First-principles data

At the r2SCAN+rVV10 level, SiMe3(NMe2) adsorbed on β-Si3N4(0001) with 6.0 OH and 6.0 NH per nm² (not dissociated, surface concentration 0.67E14 cm-2) (remark: the surface is metastable, as it has a lower form) shows a slab deformation energy of 0.37 eV, a ΔE_def of the adsorbate of 0.06 eV, an adsorbate-surface interaction energy E_int at the adsorbed geometry of -1.37 eV and a nonlocal dispersion contribution to the adsorption energy of -0.38 eV.